Simulation summary

1. Mo(CO)6 adsorbed on the hydroxylated monoclinic HfO2 (-111) surface (2.3 terminal OH/nm² and 2.3 bridging OH/nm²), undissociated, 0.76 molecules/nm²: r2SCAN+rVV10 (remark: not checked against measurements; a bond of the surface opens) adsorption energy (negative if bound) -1.20 eV
2. Al7GaN8 in No. 8, Hf dopant on an Al site (HfAl), ordered compound, not a random alloy, Wyckoff site 4b, 4 × N at d_avg = 1.89 Å: DD-RSH-CAM (remark: a lower state may be missing; this method missed its lab check on levels) zero phonon line (hole capture at charge 0) 5.34 eV, relaxation energy (hole capture at charge 0) 1.10 eV, mean phonon energy (hole capture at charge 0) 74 meV, lower bound on the Huang Rhys factor (hole capture at charge 0) 14.9, classical barrier to nonradiative capture (hole capture at charge 0) 4.08 eV, emission peak if radiative (hole capture at charge 0) 4.24 eV